DFT results

H_i in a-Ga-Zn-O (Ga:Zn = 1:2), structure 6, 156 atoms per cell by HSE06 (relaxed in HSE06) + transition-state theory with r2SCAN prefactors (remark: a learned potential made the glass; the activation energy is too high, to judge by measurements) => log10 of the defect's diffusivity in cm²/s (charge +1, at 100 °C) -15.2, log10 of the defect's diffusivity in cm²/s (charge +1, at 200 °C) -12.3, log10 of the defect's diffusivity in cm²/s (charge +1, at 300 °C) -10.4, log10 of the defect's diffusivity in cm²/s (charge +1, at 400 °C) -9.1
interstitial H in amorphous In-Ga-Zn-O with an In:Ga:Zn atomic ratio of 1:4:1, structure 5, 174 atoms per cell by r2SCAN + transition-state theory (remark: a learned potential made the glass; the activation energy is too high, to judge by measurements) => log10 of the defect's diffusivity in cm²/s (at 300 °C, Fermi level at the conduction band minimum, with trapping at charge -1) -13.0
interstitial H in amorphous In-Ga-Zn-O with an In:Ga:Zn atomic ratio of 3:1:1, structure 8, 168 atoms per cell by HSE06 + transition-state theory with r2SCAN prefactors (remark: a learned potential made the glass; the activation energy is too high, to judge by measurements) => log10 of the defect's diffusivity in cm²/s (charge +1, at 100 °C) -19.8, log10 of the defect's diffusivity in cm²/s (charge +1, at 200 °C) -15.7, log10 of the defect's diffusivity in cm²/s (charge +1, at 300 °C) -13.0, log10 of the defect's diffusivity in cm²/s (charge +1, at 400 °C) -11.1
an O vacancy in amorphous InGaZnO4 (cooled at 270 K/ps), 168-atom sample no. 2 by r2SCAN + transition-state theory (remark: a learned potential made the glass; not checked against measurements; corrected for the glass's own relaxation) => log10 of the defect's diffusivity in cm²/s (at 100 °C, Fermi level at the conduction band minimum, with trapping at charge 0) -18.3, log10 of the defect's diffusivity in cm²/s (at 200 °C, Fermi level at the conduction band minimum, with trapping at charge 0) -14.5, log10 of the defect's diffusivity in cm²/s (at 300 °C, Fermi level at the conduction band minimum, with trapping at charge 0) -12.1
interstitial H in amorphous In2O3 (in cells of 150 atoms), 150-atom sample no. 1 by HISS + transition-state theory with r2SCAN prefactors (remark: a learned potential made the glass; the activation energy is too high, to judge by measurements on In-Ga-Zn oxides) => log10 of the defect's diffusivity in cm²/s (charge +1, at 100 °C) -18.1, log10 of the defect's diffusivity in cm²/s (charge +1, at 200 °C) -14.5, log10 of the defect's diffusivity in cm²/s (charge +1, at 300 °C) -12.1, log10 of the defect's diffusivity in cm²/s (charge +1, at 400 °C) -10.5
interstitial H in amorphous Ga2O3, 180-atom sample no. 5 by HISS + transition-state theory with r2SCAN prefactors (remark: a learned potential made the glass; the activation energy is too high, to judge by measurements) => log10 of the defect's diffusivity in cm²/s (charge +1, at 100 °C) -19.5, log10 of the defect's diffusivity in cm²/s (charge +1, at 200 °C) -15.7, log10 of the defect's diffusivity in cm²/s (charge +1, at 300 °C) -13.2, log10 of the defect's diffusivity in cm²/s (charge +1, at 400 °C) -11.5